formula  space group  system  theory  remark  result
β-Ga₂O₃  C2/m, No. 12  Be-on-Ga substitution next to a Zn-on-Ga substitution (Be(Ga)–Zn(Ga))  HSE06  the host may rearrange around Be_Ga–Zn_Ga(+1)  μ_spin(q = +1) 1 μ_B
o-HfO₂  Pca2₁, No. 29  La-on-Hf substitution next to a Zr-on-Hf substitution (La(Hf)–Zr(Hf))  HSE06  the host may rearrange around La_Hf–Zr_Hf(+2); another spin is within 0.1 eV  μ_spin(q = +2) 3 μ_B
α-quartz SiO2  P3221  C on O's site next to Ga on Si's site  HSE06  C_O–Ga_Si(+1) has rearranged away from the named sites; C_O–Ga_Si can rearrange into a lower defect  μ_spin(q = +1) 0 μ_B